First-principles data

With optB88-vdW//r2SCAN+rVV10, we obtain for the reaction NiCp2 → Ni(C5H5)* + C5H5* (NiCp2 = bis(cyclopentadienyl)nickel) at a full inhibitor layer of aniline (bound by aniline → C6H6N* + ½ H2; 4.5 per nm²) on bare TiN(100) (1.78 nm² cell) (remark: not checked against measurements; from a constrained structure, not a true saddle) a transition-state energy referenced to the reactants at infinite separation of 7.23 eV and a ΔETS = ETS(with inhibitor) − ETS(without inhibitor), best site on each surface of 8.95 eV. Calculations on (cyclopentadienyl)tris(dimethylamido)zirconium adsorbed on a full inhibitor layer of (dimethylamino)trimethylsilane (bound by SiMe3(NMe2) + H* → SiC3H9* + C2H7N; 2.8 per nm²), less one molecule per cell, on a-SiO₂ with an OH site density of 4.1 sites/nm² (slab cell with a surface area of 1.45 nm²) with transition-state theory on HSE06-D3(BJ)//r2SCAN+rVV10 (remark: not checked against measurements; one patch of a glass that a learned potential made; the slab has a lower form; with estimated vibrations) yield an Arrhenius desorption activation energy of the intact molecule at 250 °C of 0.74 eV, a log10 of the rate coefficient for molecular desorption in s⁻¹ at 150 °C of 10.2, a log10 of the rate coefficient for molecular desorption in s⁻¹ at 250 °C of 11.9 and a log10 of the rate coefficient for molecular desorption in s⁻¹ at 350 °C of 13.0. Calculations on the reaction HfCl4 → HfCl3* + Cl* at a full inhibitor layer of imidazole (bound by imidazole → C3H3N2* + ½ H2; 6.1 per nm²) on bare W(110) (1.48 nm² cell) with r2SCAN+rVV10 (remark: not checked against measurements; the inhibitors move aside, over an unknown barrier) yield a transition-state energy referenced to the reactants at infinite separation of 0.39 eV, a reaction barrier from the adsorbed state of 1.54 eV, a ΔETS = ETS(with inhibitor) − ETS(without inhibitor), best site on each surface of 3.41 eV and a reaction energy from the separated reactants to the adsorbed products of 0.35 eV. Calculations on the reaction Hf(NMe2)4 → C8H23HfN4* + H* (by C-H scission; Hf(NMe2)4 = tetrakis(dimethylamido)hafnium) at a full inhibitor layer of aniline (bound by aniline → C6H6N* + ½ H2; 3.3 per nm²) on bare Ru(101̄0) surface (lateral cell area 0.92 nm², under 10 Pa of gas) with transition-state theory on r2SCAN+rVV10 (remark: not checked against measurements; an unconfirmed saddle; assumes that the H is carried off; crowded by its periodic images; r2SCAN+rVV10's magnetism here may be an artefact; the inhibitors move aside, over an unknown barrier; with estimated vibrations) yield a log10 of the net turnover frequency in s⁻¹ at 150 °C, neglecting competing reactions of -15.9, a log10 of the net turnover frequency in s⁻¹ at 250 °C, neglecting competing reactions of -14.2 and a log10 of the net turnover frequency in s⁻¹ at 350 °C, neglecting competing reactions of -13.0. With HSE06-D3(BJ)//r2SCAN+rVV10, we obtain for the reaction N-H* + Ru(EtCp)2 → N-Ru(EtCp)* + EtCpH (Ru(EtCp)2 = bis(ethylcyclopentadienyl)ruthenium) on aminated monoclinic HfO2(001), with 3.8 bridging NH2 and 3.8 bridging OH per nm² (1.06 nm² cell) (remark: not checked against measurements; the slab has a lower form) a reaction energy from the separated reactants to the adsorbed products of 0.76 eV, a reaction energy between isolated reactants and isolated products of 1.61 eV and an energy cost of desorbing the volatile by-product of 0.85 eV. Calculations on the reaction Ru(EtCp)2 → C14H17Ru* + H* (by C-H scission; Ru(EtCp)2 = bis(ethylcyclopentadienyl)ruthenium) at a full inhibitor layer of 1,3-diisopropylimidazol-2-ylidene (bound by IiPr → IiPr*; 1.3 per nm²) on bare Cu(111) surface (slab cell with a surface area of 1.48 nm²) with rev-vdW-DF2//r2SCAN+rVV10 (remark: not checked against measurements) yield a transition-state energy referenced to the reactants at infinite separation of 1.72 eV, a reaction barrier from the adsorbed state of 2.40 eV, a ΔETS = ETS(with inhibitor) − ETS(without inhibitor), best site on each surface of 1.38 eV and a reaction energy from the separated reactants to the adsorbed products of 1.09 eV. Calculations on the reaction [C6H5N]H* + HfCl4 → [C6H5N]HfCl3* + HCl at a full inhibitor layer of aniline (bound by aniline → C6H6N* + ½ H2; 2.4 per nm²) on bare Ta(110) (1.23 nm² cell, gas at 10 Pa) with transition-state theory on optB88-vdW//r2SCAN+rVV10 (remark: not checked against measurements; with estimated vibrations) yield a log10 of the net turnover frequency in s⁻¹ at 150 °C, neglecting competing reactions of -5.6, a log10 of the net turnover frequency in s⁻¹ at 250 °C, neglecting competing reactions of -4.8 and a log10 of the net turnover frequency in s⁻¹ at 350 °C, neglecting competing reactions of -4.1. With r2SCAN+rVV10, we obtain for the reaction Ru(tmm)(CO)3 → C7H5O3Ru* + H* (by C-H scission, and then H2O leaves to the gas; Ru(tmm)(CO)3 = tricarbonyl(trimethylenemethane)ruthenium) at a full inhibitor layer of (dimethylamino)trimethylsilane (bound by SiMe3(NMe2) + H* → SiC3H9* + C2H7N; 2.8 per nm²), less one molecule per cell, on wz-CoO(0001) with 5.7 bridging OH nm⁻², as a model of the native oxide on cobalt (slab cell with a surface area of 1.40 nm²) a QTAIM charge of the reacting Co atom at the transition state of 1.24 e, a QTAIM charge of the reacting O atom at the transition state of -1.24 e, a QTAIM charge of the reacting C atom at the transition state of -0.53 e and a QTAIM charge of the reacting H atom at the transition state of 0.48 e. With r2SCAN+rVV10, we obtain for MoO2Cl2 adsorbed on a full inhibitor layer of (dimethylamino)dimethyl(3,3,3-trifluoropropyl)silane (bound by SiMe2(C2H4CF3)(NMe2) + H* → SiC5H10F3* + C2H7N; 1.8 per nm²), less one molecule per cell, on amorphous Al2O3 with 7.2 OH per nm² (1.11 nm² cell) (remark: one patch of a glass that a learned potential made; the slab has a lower form) a shortest oxygen–hydrogen distance, from the molecule to the surface of 1.79 Å, a shortest molybdenum–oxygen distance, from the molecule to the surface of 2.11 Å, a vertical position of the precursor's Mo atom relative to the topmost non-hydrogen atom of the unperturbed layer, positive above of -1.6 Å and an adsorbate net charge from Bader analysis of -0.16 e.